crystal & system & method & shortest Br–La separation, defect charge +1 [Å] & Δr(Br) from the lattice site, q = +1 [Å] \\
\hline
hexagonal lanthanum oxide & Br-on-O substitution (Br_O), on the 1a site with 6 La + 6 O neighbours at a mean 2.94 Å & r²SCAN & 2.95 & 0.01 \\